Computed values

DFT-r2SCAN gives Ti substituting for Al at the coincidence interface of Al-terminated θ-CuAl2(001) with O-terminated α-quartz SiO2(0001) (substituting for Al 3.2 Å from the interface plane, one solute atom per 1.08 nm², matched at 3:5 surface cells, rotated by 15°, SiO2 strained by 3.5% and -0.4%) (remark: not checked against measurements; an idealized interface, with no sites tried inside the SiO2; the partner has distorted) an energy of the segregated solute minus that of the solute on a substitutional site in bulk CuAl$_2$ of -0.16 eV.